DFT results

r2SCAN on HSE06 geometries run on monoclinic HfO₂ (space group P2₁/c), oxygen self-interstitial adjacent to a niobium atom occupying a hafnium lattice site (Oᵢ–Nb_Hf), charge 0, spin 1/2, about C1 symmetry, nucleus: O with 3 Hf at 2.05 to 2.10 Å, 4.4 Å from the atom with the most spin (remark: this charge is never the stable one; the sign means little, as η is near 1) finished: quadrupole coupling eQVzz/h of ¹⁷O = -0.71 MHz
r2SCAN on HSE06 geometries run on baddeleyite (ZrO₂), oxygen vacancy adjacent to a silicon atom occupying a zirconium lattice site (V_O–Si_Zr), charge -1, spin 1/2, on the O site with 3 Zr at a mean 2.09 Å, about C1 symmetry, nucleus: O with 1 Si at 1.69 Å and 2 Zr at 2.10 to 2.22 Å, 1.69 Å from the atom with the most spin finished: quadrupole coupling eQVzz/h of ¹⁷O = -2.85 MHz, net spin on the atom (in its Voronoi cell) = 0.038 electrons
r2SCAN on HSE06 geometries run on α-Al₂O₃, nitrogen atom occupying an oxygen lattice site adjacent to a magnesium atom occupying an aluminum lattice site (N_O–Mg_Al), charge +1, spin 1/2, about C1 symmetry, nucleus: O with 1 N at 1.42 Å, 1 Mg at 1.95 Å and 2 Al at 1.97 to 2.15 Å, 1.42 Å from the atom with the most spin finished: quadrupole coupling eQVzz/h of ¹⁷O = -13.5 MHz, net spin on the atom (in its Voronoi cell) = 0.093 electrons
PBEsol on HSE06 geometries run on HfSiO₄ (space group I4₁/amd), lanthanum atom occupying a hafnium lattice site (La_Hf), charge +1, spin 1, about C1 symmetry, nucleus: O with 1 Si at 1.66 Å and 2 Hf at 2.19 to 2.29 Å, 2.25 Å from the atom with the most spin (remark: the defect's images may have set the spin's place; the sign means little, as η is near 1) finished: quadrupole coupling eQVzz/h of ¹⁷O = 3.47 MHz